[PBE0-D3(BJ)//ωB97X-D3(BJ)] the gas-phase dissociative electron attachment e⁻ + MoF3 → MoF2⁻ + F (remark: not checked against measurements; a ground state's spin is unsure): minimum energy thermochemically required for the reaction at 0 K = 3.94 eV
[B2GP-PLYP-D3(BJ)//ωB97X-D3(BJ)] gas-phase dissociative ionization e⁻ + Al(NEtMe)2 → Al(NEtMe) + NEtMe⁺ (rearranged) + 2 e⁻ (remark: not checked against measurements): minimum energy thermochemically required for the reaction at 0 K = 7.18 eV
[ωB97M-V//ωB97X-D3(BJ)] gas-phase electron-impact dissociative ionization GeBr2 + e⁻ → Br⁺ + GeBr + 2e⁻ (remark: not checked against measurements): minimum energy thermochemically required for the reaction at 0 K = 15.05 eV
[PBE0-D3(BJ)//ωB97X-D3(BJ)] the gas-phase dissociative electron attachment e⁻ + SCl2 → SCl⁻ + Cl (remark: not checked against measurements): minimum energy thermochemically required for the reaction at 0 K = 0.25 eV
[ωB97M-V//ωB97X-D3(BJ)] gas-phase dissociative ionization e⁻ + MoCl4(PMe3)2 → MoCl3(PMe3)2⁺ + Cl + 2 e⁻ (remark: not checked against measurements): minimum energy thermochemically required for the reaction at 0 K = 9.24 eV
[PBE0-D3(BJ)//ωB97X-D3(BJ)] the gas-phase dissociative electron attachment e⁻ + SiH2=NH → SiHNH⁻ + H, parent molecule: silanimine (remark: not checked against measurements): minimum energy thermochemically required for the reaction at 0 K = 1.67 eV
[r2SCAN-D4//ωB97X-D3(BJ)] dissociative attachment process e + InBrI → I⁻ + InBr in the gas phase (remark: not checked against measurements): minimum energy thermochemically required for the reaction at 0 K = -1.91 eV
[B2GP-PLYP-D3(BJ)//ωB97X-D3(BJ)] gas-phase electron-impact dissociative ionization SeCl3 + e⁻ → Cl⁺ + SeCl2 + 2e⁻ (remark: not checked against measurements): minimum energy thermochemically required for the reaction at 0 K = 13.94 eV
[CCSD(T)//ωB97X-D3(BJ)] gas-phase ion-pair formation e⁻ + Si(allyl)F3 → Si(allyl)F2⁺ + F⁻ + e⁻ (remark: not checked against measurements): minimum energy thermochemically required for the reaction at 0 K = 10.94 eV
[CCSD(T)//ωB97X-D3(BJ)] the gas-phase dissociative ionization e⁻ + Mo(allyl)(CO) → Mo(CO)⁺ + allyl + 2 e⁻ (remark: not checked against measurements; a large triples correction; a ground state's spin is unsure): minimum energy thermochemically required for the reaction at 0 K = 9.41 eV
[r2SCAN-D4//ωB97X-D3(BJ)] OH⁻ formation from gaseous IrCl2(OH) by electron-induced ion-pair dissociation, leaving IrCl2⁺ (remark: not checked against measurements; a ground state's spin is unsure): minimum energy thermochemically required for the reaction at 0 K = 10.79 eV
[ωB97M-V//ωB97X-D3(BJ)] gas-phase dissociative ionization e⁻ + Ru(CO)2(PMe3) → Ru(CO)2⁺ + PMe3 + 2 e⁻ (remark: not checked against measurements; far from the other functionals): minimum energy thermochemically required for the reaction at 0 K = 9.04 eV